Calculated properties

Ta2Co2AlGe (space group P-4m2) was studied in DFT-r2SCAN (remark: the magnetic order is undecided), where its highest magnetic moment on any atom equals 0.21 μB, its μ0M equals 0.08 T, its abs(P(EF)) equals 42 % and its energy of the lowest non-ferromagnetic order relative to the ferromagnetic state equals 1 meV per magnetic atom.
ZrPtSi (space group Pnma) was studied in DFT-r2SCAN, where its theoretical density equals 10.64 g/cm³, its formation energy ΔEcp relative to the most competing phases equals -119 meV atom⁻¹, its crystal binding energy relative to isolated atoms equals 6.58 eV atom⁻¹ and its N(EF) equals 0.09 per eV per atom.
Within r²SCAN+rVV10, Rb2PdPtS3 (space group Fmmm) is found to have a theoretical density of 5.27 g/cm³ and a crystal binding energy relative to isolated atoms of 3.98 eV atom⁻¹.
Within DFT-r2SCAN, the (11-24) BaPdAs surface (space group P6_3/mmc) is found to have a specific surface energy of 0.76 J/m².